DFT results

crystal & space group & system & theory & remark & result \\
\hline
BAl$_{6}$P$_{6}$As & R3m & - & LDA & doubtful: it includes the strain energy of another functional's geometry & formation energy -0.4 eV per atom \\
TiNbVW & F$\bar{4}$3m & under 6 GPa & LDA & - & volume 15 Å³ per atom \\
NaICl$_{6}$ & R$\bar{3}$ & - & HSE06 & - & electron effective mass 2.46 electron masses \\
Rb$_{2}$Li$_{2}$PtO$_{4}$ & C2/m & - & r²SCAN & without LO-TO splitting & highest zone-center phonon 710 cm⁻¹ \\